DFT results

formula, case, functional, remark, result
OH-terminated 4H-SiC(0001) (one OH per surface Si atom), "reaction O-H* + Ru(EtCp)2 → O-Ru(EtCp)* + EtCpH (Ru(EtCp)2 = bis(ethylcyclopentadienyl)ruthenium), 0.98 nm² cell", r²SCAN+rVV10, this method missed its lab check on barriers; a higher saddle may lie on the way; crowded by its periodic images; on the hexagonally stacked one of this polytype's two terraces; the saddle covers only part of the step, activation barrier relative to the adsorbed state 2.78 eV; ΔE‡ relative to the separated reactants 1.98 eV
hydroxylated α-Al2O3(0001) surface (15.3 bridging OH nm⁻²), "reaction O-H* + O-GaEt2* → (O)2GaEt* + C2H6 (later ligand exchange; following O-H* + GaEt3 → O-GaEt2* + C2H6; the grafted Ga is bonded to one O and one OH of the surface), 1.37 nm² cell", RPBE//r²SCAN+rVV10, r2SCAN+rVV10 missed its lab check on barriers, reaction barrier 1.02 eV; ΔE‡_rev (adsorbed products) 1.89 eV
otherwise H-passivated Si(001)-2×1 surface, "reaction AsH3(g) → AsH2* + H* (dissociative adsorption) at the two atoms of one dimer (bare Si and bare Si), 2.36 nm² cell", HSE06-D3(BJ)//r²SCAN+rVV10, r2SCAN+rVV10 missed its lab check on barriers, E_a from the adsorbed state 0.52 eV; ΔE_TS with reactants at infinite separation as reference -0.48 eV; reverse barrier 2.25 eV
bare (100) face of TiN, "reaction [C5HF6O2]* + Ru(tmm)(CO)3 → [C5HF6O2]Ru(tmm)(CO)2* + CO (Ru(tmm)(CO)3 = tricarbonyl(trimethylenemethane)ruthenium) at a full inhibitor layer of hexafluoroacetylacetone (enol) (bound by Hhfac → C5HO2F6* + ½ H2; 2.8 per nm²), 1.78 nm² cell", rev-vdW-DF2//r²SCAN+rVV10, "not checked against measurements; from a constrained structure, not a true saddle; its electronic state is in doubt", activation barrier relative to the adsorbed state 6.15 eV
Si(001)-2×1 with H background coverage around the reaction site and one As atom just beneath that site, "reaction Cl* + H* → HCl(g) (recombinative desorption) at the two atoms of one dimer (Si-Cl and Si-H), 2.36 nm² cell", HSE06-D3(BJ)//r²SCAN+rVV10, r2SCAN+rVV10 missed its lab check on barriers; its electronic state is in doubt, reaction barrier 2.11 eV; effective energy barrier including the desorption step (largest climb from any state to any later state) 2.11 eV
H-covered Si(001)-2×1, "reaction H(g) + H* → H2(g) (abstraction by a radical) at a surface Ge atom next to Si, 2.36 nm² cell", r²SCAN+rVV10, this method missed its lab check on barriers; no saddle was found, activation barrier from the start of the path 0.00 eV
six-coordinate site of α-AlF3(01-12), "ligand transfer F* + GeCl4 → Cl* + GeFCl3, which hands Cl to a top Al atom (originally bonded to 6 F), 1.92 nm² cell", r²SCAN+rVV10, this method missed its lab check on barriers; a lower path may exist; the barrier may be largely the molecule's release from another site; the saddle may be that of another motion, "E_a from the adsorbed state 0.98 eV; saddle-point energy relative to the separated reactants 0.25 eV; barrier for the reverse step, starting from the adsorbed products 1.21 eV; overall activation barrier including product desorption (maximum energy increase from any state to a subsequent one) 1.38 eV"
Co(0001) clean surface, "reaction MoOCl4 → MoOCl3* + Cl* (dissociative adsorption), 0.84 nm² cell", r²SCAN+rVV10, this method missed its lab check on barriers; a lower path may exist, "E_a from the adsorbed state 0.12 eV; ΔE_TS with reactants at infinite separation as reference -4.21 eV; reverse barrier 0.29 eV; overall reaction barrier, maximum energy rise from any state to a subsequent state 0.12 eV"